Computed values

crystal & case & functional & remark & backward barrier [eV] \\
\hline
β-Si$_{3}$N$_{4}$(0001) with surface group densities of 6.0 nm⁻² for NH$_{2}$ and 6.0 nm⁻² for NH & etch step (*N)2(*NH)SiCl + H2O(g) → (*N)2SiCl(OH)···*NH2 (H2O adding across the Si-N back bond (to *NH)), lateral cell size: 1.50 nm² & RPBE//r2SCAN+rVV10 & r2SCAN+rVV10 missed its lab check on barriers; other bonds change too; the product isn't quite the equation's & 2.57 \\